Simulation summary

PBEsol+SOC predicts that Zr2CrFe3 (R-3m) (remark: not the ground state; doubtful: the result may owe much to the strain of another method's geometry) has a net spin moment of 0.71 μB/atom.

GGA-PBEsol predicts that In3BP3As (Cm) has a lowest q = 0 optical phonon frequency ν_opt (minus sign if imaginary) of 34.18 1/cm.

GGA-PBEsol predicts that GaNb₄GeC₂ (P-6m2) has an atomic volume of 14.1 Å^3/atom.

GGA-PBEsol gives InRh₃Mg₂ (Cmmm) a unit-cell parameter a of 4.400 Å, a b-axis lattice constant of 13.20 Å, a lattice constant c of 3.136 Å, a ρ_calc of 8.611 g/cm³ and a mean distance to the closest neighbouring atom of 2.685 Å.